Computed values

compound	space group	system	theory	result
Cu2InGaO4	P-3m1	-	GW (G0W0@PBE)	calculated band gap 1.39 eV
CdNiO2	R-3m	-	LDA (VWN)	mean Fermi velocity 2.258 10⁵ m/s; largest spin moment on one atom 1.445 μB
AgInI2	-	2D slab	GGA-PBE	electron affinity 3.47 eV
Zr2Nb3C2N3	R3m	(11-20)-plane biaxial strain: -2%	r²SCAN	volume 11.2 Å³/atom